{"compound": "amorphous SiO2 with 4.1×10¹⁴ OH/cm²", "system": "pinacolborane adsorbed, surface cell area 1.45 nm²", "method": "transition-state theory on r2SCAN+rVV10", "remark": "not checked against measurements; one patch of a glass that a learned potential made; the slab has a lower form", "Arrhenius activation energy for molecular desorption (250 °C) [eV]": 0.90, "log10 of the frequency factor for molecular desorption in s⁻¹ at 250 °C": 17.3, "common logarithm of k_des in s⁻¹ for the molecularly adsorbed species leaving intact at 150 °C": 6.5, "common logarithm of k_des in s⁻¹ for the molecularly adsorbed species leaving intact at 250 °C": 8.6, "common logarithm of k_des in s⁻¹ for the molecularly adsorbed species leaving intact at 350 °C": 10.0, "common logarithm of k_des in s⁻¹ for the molecularly adsorbed species leaving intact at 450 °C": 11.0}
{"compound": "AlCl3(AsH3) → AlCl3 + AsH3 (gas phase)", "method": "ωB97M-V//ωB97X-D3(BJ)", "remark": "not checked against measurements", "bond strength (BDE, 0 K) [eV]": 0.60}
{"compound": "a Si dangling bond (backed by three N) near the interface of Si3N4 on the polar faces of Al0.25Ga0.75N", "system": "5.1 Å into the amorphous Si3N4 from interface 2, the N face, (000-1), of Al0.25Ga0.75N against Si3N4, total charge 0, reaction: Si-H + H′2 → Si-H′ + HH′", "method": "RPBE", "remark": "one path at one site in one model; the products have a lower arrangement; not checked against measurements", "product-state energy referenced to the isolated neutral passivated defect and gaseous H2 [eV]": 2.48}
{"compound": "CuCl2 bulk", "space_group": "C2/m", "system": "etch reaction CuCl2(s) + C2H6(g) → CuCl(C2H5)(g) + HCl(g)", "method": "r2SCAN+rVV10", "overall reaction energy, normalized per atom removed [eV]": 3.39}
{"compound": "4H-SiC (P63mc) with Sn on 1.56% of the Si sites (7.6×10²⁰ cm⁻³)", "system": "periodic array of neutral dopants, site beside 4 C (hexagonal), at the undoped r2SCAN lattice, site symmetry 3m, no spin-orbit coupling", "method": "HSE06 on r2SCAN geometries", "remark": "not checked against measurements; another form is close in energy, and other methods may prefer it", "change in VBM energy due to doping, with the host atom cores as reference [eV]": 0.008, "Bloch character retained by the valence band edge [%]": 96, "Sn character of the VBM [%]": 1.5, "ΔEC on doping (host-core aligned) [eV]": 0.004, "Bloch spectral weight of the CB edge [%]": 96, "fraction of the conduction band edge state on tin [%]": 1.4}
{"compound": "hydroxylated m-HfO2(-111) slab with 2.3 singly coordinated and 2.3 bridge-bonded OH groups per nm² of surface", "system": "C atom (bonded to H, C and N; one of 2 alike) of intact adsorbed 1,3-dimethylimidazol-2-ylidene, surface concentration Γ = 0.76 nm⁻²", "method": "r2SCAN ΔSCF on r2SCAN+rVV10 geometries", "remark": "its lab check passed, but had no case like this", "C 1s binding energy (referenced to the vacuum level of the adsorbate-free surface, calibrated to one measured line) [eV]": 291.29}
{"compound": "vacuum-separated Hf0.5Zr0.5O2 (112) slab containing 6 cation planes and constructed from the tetragonal structure (space group P42/nmc)", "system": "indices in the a, b, c = 3.6, 3.6, 5.2 Å setting, Hf/Zr alternating plane by plane, adsorbate-free", "method": "one-shot HSE06 on r2SCAN+rVV10 orbitals and geometries", "remark": "not checked against measurements; the film left that phase as it relaxed, and what it became depends on the search", "surface excess energy per unit area relative to the parent crystal, averaged over both sides [J/m^2]": 1.425, "E_rel (reference: bulk monoclinic P21/c) [meV per cation]": 669.6}
{"compound": "zinc oxide", "system": "Ga replacing Zn, direction-averaged, q = +1, n_def = 1e20 cm⁻³, carrier-phonon scattering not included", "method": "PBEsol (partly with r2SCAN force constants) + T-matrix and Boltzmann transport", "remark": "the same calculation in r2SCAN missed its lab check on dopants that give free carriers; the defect's scattering is probably a little low", "reduction in lattice thermal conductivity at room temperature [%]": 8.0, "additional thermal resistivity at room temperature [m K/kW]": 1.9}
{"compound": "θ-CuAl2 asymmetric 31° (-5 -3 4)/(-3 2 1) GB with interstitial C", "system": "site ranked 86 of 95 by stability with a machine-learned interatomic potential (1 = most stable), 0.91 solute atoms/nm²", "method": "DFT-r2SCAN", "remark": "not checked against measurements", "energy of segregation from the most favourable site in bulk CuAl2 (negative if exothermic) [eV]": 0.96}
{"compound": "an isolated pair of neutral Sc and Cs atoms", "system": "lowest electronic state found, classical scattering by the repulsive part of the potential, Cs striking Sc at rest, by laboratory energy", "method": "scalar-relativistic r2SCAN", "remark": "not checked against measurements", "nuclear stopping cross-section εn at an incident energy of 396 eV [eV Å²]": 757, "nuclear stopping cross-section εn at an incident energy of 1187 eV [eV Å²]": 1340, "nuclear stopping cross-section εn at an incident energy of 3956 eV [eV Å²]": 2230, "nuclear stopping cross-section εn at an incident energy of 11869 eV [eV Å²]": 3370}
{"compound": "Ni2 P2 Y1", "space_group": "I4/mmm", "system": "structure optimized with r2SCAN", "method": "r2SCAN + SOC", "average carrier speed at the Fermi level [×10⁵ m/s]": 5.69}
{"compound": "bare TiN(100)", "system": "reaction iPrOH → C3H7O* + H* (by C-H scission, on the surface's metal atoms; iPrOH = isopropanol), 1.16 nm² cell, gas at 10 Pa", "method": "transition-state theory on r2SCAN+rVV10", "remark": "this method missed its lab check on sticking probabilities; its electronic state is in doubt; with estimated vibrations", "Arrhenius activation energy referenced to the adsorbed state at 250 °C [eV]": 1.65, "log₁₀ of the Arrhenius prefactor for the surface reaction starting from the adsorbed state, in s⁻¹, at 250 °C": 12.8, "common logarithm of the forward reaction rate coefficient (per second, from the adsorbed state) at 250 °C": -3.1}
{"compound": "gas-phase reaction CH3CH2OH + Si(OCH3)(OSiH3)3 → CH3OH + Si(OSiH3)3(OCH2CH3)", "system": "second reactant: a molecular model of a methoxy group; surface modeled: silica", "method": "ωB97X-D3(BJ)", "entropy change of the reaction at 298 K and 1 bar [J/(mol K)]": -20.2, "zero-point energy correction to the reaction enthalpy [kJ mol⁻¹]": 0.6}
{"compound": "amorphous InGaZnO4 of low density (5.24 g/cm³)", "system": "O atom (bonded to 1 In and 2 Ga; 3.64 Å from the defect) at interstitial H (charge -1; as a hydroxyl; nearest metals In at 2.4 Å, In at 2.5 Å, Zn at 2.6 Å, Zn at 2.8 Å and Ga at 3.1 Å)", "method": "HSE06 on r2SCAN geometries", "remark": "such values missed their lab check; a learned potential made the glass; metals trap two of the electrons, and in HSE06 such forms are almost never as stable as charge +1; includes a lasting rearrangement of the glass", "oxygen-17 quadrupolar coupling C_Q [MHz]": 5.78}
{"compound": "surface reaction IrF6(ads) + AlCl3(ads) → IrF5(ads) + AlCl3F(ads) on Al/Ir-terminated IrAl(110)", "method": "harmonic transition-state theory on RPBE//rev-vdW-DF2", "remark": "the surface itself rearranges; only an estimate, as no saddle converged", "log10 of the forward rate coefficient in s⁻¹ per surface site at 200 °C, for unit coverages of the reactants": 4.6, "log10 of the forward rate coefficient in s⁻¹ per surface site at 300 °C, for unit coverages of the reactants": 5.9, "log10 of the forward rate coefficient in s⁻¹ per surface site at 400 °C, for unit coverages of the reactants": 6.8}
{"compound": "(110)Si/SiO2 structure", "system": "Si atom (bonded to 3 O at 1.61 to 1.64 Å and 1 Si at 2.38 Å; 1.1 Å from the defect's centre; 4.1 Å into the amorphous SiO2 from the interface) at an O vacancy (charge 0; 4.7 Å into the amorphous SiO2 from the interface) in a stack", "method": "PBEsol ΔSCF on HSE06 geometries", "remark": "atoms' shifts narrowly missed their lab check; one small model of the interface; the frozen core made Si's shifts 12% too large in test molecules", "defect-induced shift in the Si 2p binding energy of the same atom [eV]": -0.62, "Si 2p binding-energy shift excluding final-state screening, vs. the same atom with no defect [eV]": -0.22, "core-hole screening contribution to the Si 2p shift with respect to the same atom in the absence of the defect [eV]": -0.40}
{"compound": "gas-phase reaction Si(nBu)F3 → SiHF3 + C4H8", "system": "C4H8: 1-butene", "method": "CCSD(T)//PBE0-D3(BJ)", "remark": "not checked against measurements", "298 K reaction enthalpy [kJ mol⁻¹]": 129.8}
{"compound": "a-SiOₓ (x = 1.5, Si44O66 model)", "system": "reaction Si-Si + NH3 → Si-NH2 + H-Si of one molecule with one Si-Si bond, at one representative 2.33 Å bond, attacked Si coordinated to 3 O and 1 Si, leaving Si coordinated to 1 O and 3 Si at 104°, 108° and 114° to that bond", "method": "r2SCAN on r2SCAN+rVV10 geometries", "remark": "not checked against measurements; the glass is a bond-switching model; other bonds change too", "E(pre-reaction complex) − E(empty glass) − E(free molecule) [eV]": -0.01}
{"compound": "wurtzite GaN alloyed with Mg and Hf at 12.5% and 12.5% of the cation sites, respectively", "system": "σ = 0, monodomain, single SQS configuration, Ga36Mg6Hf6N48", "method": "r2SCAN+rVV10", "remark": "not checked against measurements", "elastic stiffness constant C11 [GPa]": 305, "elastic stiffness constant C12 [GPa]": 135, "elastic stiffness constant C13 [GPa]": 112, "elastic stiffness constant C33 [GPa]": 275, "elastic stiffness constant C44 [GPa]": 83}
{"compound": "heavily germanium-doped ZnO (P63mc, 2.78% of the zinc replaced, 1.2×10²¹ dopant atoms/cm³)", "system": "non-SOC calculation, ordered array of neutral impurities, host at its undoped r2SCAN lattice constants", "method": "LAK on r2SCAN geometries", "remark": "not checked against measurements", "electron Fermi energy (EF − Ec) from the unperturbed host band structure at the same carrier concentration [eV]": 1.645, "rigid-band density of states at the Fermi level of the undoped host at the same electron concentration [per eV per cm³]": 3.1e+21}
{"compound": "hydroxylated α-Al2O3(0001) surface with 15.3 bridging OH groups per nm²", "system": "band of the Al-O stretch of OH bonded to two Al and Hf (mixed with the motion of the slab's own bonds; Hf-O stretch of OH bonded to Hf; one mode per cell) at the reacting site after the step O-HfCl3* + H2O → O-HfCl2(OH)* + HCl (earlier: HfCl4 binds at O-H and loses Cl as HCl), 1.4 nm² surface cell", "method": "rev-vdW-DF2", "remark": "such values missed their lab check in r2SCAN+rVV10; the product may have lower forms; less sure, as it couples to atoms that were held", "harmonic wavenumber [cm⁻¹]": 636}
{"compound": "silicon", "system": "F interstitial paired with N at a substitutional site, charge 0, atom: Si with 1 N at 1.84 Å and 3 Si at 2.34 to 2.45 Å, 1.8 Å from the defect", "method": "PBEsol ΔSCF on r2SCAN geometries", "remark": "such values missed their lab check; one k-point can split like atoms by about 0.3 eV; the frozen core may make Si's shifts 10 to 20% too large", "Si 2p XPS chemical shift relative to the defect-free host [eV]": 0.83}
{"compound": "second transition state in the aqueous oxidation of the Ge-H bond of GeH(GeH3)(OH)-H (a cluster model of germanium) by HO2⁻", "system": "3 further explicit waters, etchant at 1 mol/L, multistep oxidation; at this point: H-O forms, Ge-H breaks and O-O breaks", "method": "B3LYP-D4/C-PCM", "r(Ge–H_leaving) [Å]": 1.650, "magnitude of the imaginary vibrational frequency [cm⁻¹]": 851}
{"compound": "SiI4(ads) → SiI3(ads) + I(ads) on Si-terminated NbSi2(10-12)", "method": "rev-vdW-DF2", "remark": "it probably has a faster way to split", "length of the breaking Si-I bond in the transition state [Å]": 2.84, "magnitude of the TS imaginary frequency with the slab atoms held fixed [cm⁻¹]": 22, "q_Bader(ads) at the TS [e]": -0.38, "zero-point energy correction to the forward activation energy [eV]": -0.01}
{"compound": "PZT 50/50", "space_group": "R3m", "system": "F interstitial, μi = μi(pure element) for every species", "method": "r2SCAN with HSE06 band edges", "remark": "a lower state may be missing; not checked against measurements", "defect formation enthalpy with the Fermi energy at midgap [eV]": -1.50, "q minimizing the formation energy E_f(q) at EF = Eg/2 above the VBM [e]": -1}
{"compound": "the gas-phase reaction SiI(NMe2)3 → SiI(NMe2)2 + NMe2", "method": "PBE0-D3(BJ)", "remark": "not checked against measurements", "bond-breaking enthalpy at 298 K [kJ mol⁻¹]": 375.4, "entropy change of the reaction at 298 K and 1 bar [J/(mol K)]": 205}
{"compound": "the reaction SiHI3* → SiHI2* + I* on Si-terminated Mo3Si(110)", "method": "rev-vdW-DF2", "remark": "not checked against measurements", "reaction energy with each species adsorbed separately [eV]": -0.45}
{"compound": "the reaction N2H4* → 2 NH2* on Mo(110) precovered with 7.1 NH per nm²", "system": "1.12 nm² cell", "method": "optB88-vdW//rev-vdW-DF2", "remark": "the same calculation in rev-vdW-DF2 missed its lab check on clean surfaces' barriers; the layer has a lower arrangement that the search missed; the search may have missed a lower arrangement of the layer; any barrier to entering the layer is left out", "ETS − E(gas-phase reactant) [eV]": -0.81}
{"compound": "protolytic elimination of HCl from WO2Cl2 + CH3OH to form WO2(CH3O)Cl in the gas phase", "method": "CCSD(T)//ωB97X-D3(BJ)", "remark": "the same calculation in ωB97M-V missed its lab check on activation energies; its basis overbinds saddles with such heavy atoms, so the barrier is probably too low", "activation enthalpy at 298 K relative to the separated reactants on the singlet surface [kJ mol⁻¹]": 15.6}
{"compound": "amorphous 2:2:1 indium-gallium-zinc oxide", "system": "Ga atom (bonded to 5 O at 1.90 to 2.06 Å), no defects, quench #3", "method": "LAK on r2SCAN geometries", "remark": "such values missed their lab check; a learned potential made the glass", "gallium-71 quadrupolar coupling C_Q [MHz]": -9.9}
{"compound": "clean Pt(111)", "system": "tricarbonyl(trimethylenemethane)ruthenium adsorbed, surface cell area 1.07 nm²", "method": "r2SCAN+rVV10", "remark": "its electronic state is in doubt; the adsorbed molecule has a nearly broken bond", "Δμz of the cell on adsorption, with z along the outward normal and positive meaning positive end outward [e Å]": 0.23, "work function change upon adsorption [eV]": -0.40, "zero-point energy correction to the adsorption energy [eV]": -0.01, "entropy of adsorption in the harmonic approximation at 250 °C and 1 bar [J/(mol K)]": -216}
{"compound": "interstitial H in amorphous In-Ga-Zn oxide (In:Ga:Zn = 2:1:1)", "system": "charge +1, as a hydroxyl whose O is bonded to Zn at 2.01 Å, In at 2.29 Å, In at 2.40 Å, with the next O 1.77 Å from H", "method": "DFT-r2SCAN", "remark": "a learned potential made the glass; this method's wavenumbers just missed their lab check", "harmonic O-H stretching frequency [cm⁻¹]": 3179, "oxygen–hydrogen bond length [Å]": 0.993, "Bader charge of H [e]": 0.59}